Calculated properties

HSE12 run on Co2NiPt2 (#160) finished: magnetization M = 1.29 μB per atom
MS-PBEl run on FeCo2Ga (#123) finished: magnetization M = 1.25 μB per atom; vs measured: FeCo2Ga (Fm-3m): saturation moment per atom = 1.3 μB (low temperature compared to Tc, SQUID magnetometry)
LDA run on Fe3N2 (#167), magnetic moments in a 120° arrangement finished: magnetization M = 0.00 μB per atom
BLYP run on ZrVCu2Pb4 (#99) finished: magnetization M = 0.35 μB per atom
HSE06 run on Fe3Ir (#123) finished: magnetization M = 2.46 μB per atom
PBEsol run on Ir7Co (I4/mmm) finished: magnetization M = 0.00 μB per atom
PBEsol run on PbCoS2 (#129), in the ferromagnetic phase (remark: doubtful) finished: magnetization M = 0.04 μB per atom
r2SCAN run on Pb2FeNbO6 (#225), uniaxial ε_[110] = +2.4%, ε⊥ = 0 (remark: not the ground state) finished: magnetization M = 0.50 μB per atom
r2SCAN run on Mn5Rh (#123) finished: magnetization M = 3.37 μB per atom
PBEsol run on Fe2NiZnC (#123), up-up-down magnetic order finished: magnetization M = 0.19 μB per atom
HSE06 run on Gd3Sn7 (#65) finished: magnetization M = 2.13 μB per atom
GAM run on NiRh3Co4 (#99), under uniaxial strain of -2.25% in the [110] direction finished: magnetization M = 1.29 μB per atom